Computed values

HSE06 hybrid DFT run on SnGeSe2 (space group P21/m) finished: theoretical band-gap energy = 1.15 eV
r2SCAN meta-GGA run on CaLuPd6Ge (space group R3m) finished: theoretical band-gap energy = 0.00 eV